Simulation summary

Sn on 3C-SiC(110) by DFT (r2SCAN) => γ_int 1.99 J m-2
cobalt distannide/silicon(111) stack by DFT (r2SCAN) => γ_int 0.57 J m-2
palladium diarsenide/AlGaN₂(0001̄) stack by DFT (r2SCAN) => γ_int 2.36 J m-2
zirconium nitride/AlGaN₂(0001) stack by DFT (r2SCAN) => γ_int 0.77 J m-2
NiSi on Si(110), with segregated H by DFT (r2SCAN) => γ_int 1.30 J m-2
LaZn₄/silicon(100) stack by DFT (r2SCAN) => γ_int 0.53 J m-2
calcium monosilicide/zinc selenide (110) stack by DFT (r2SCAN) => γ_int -1.74 J m-2
osmium/indium phosphide (110) stack by DFT (r2SCAN) => γ_int 1.33 J m-2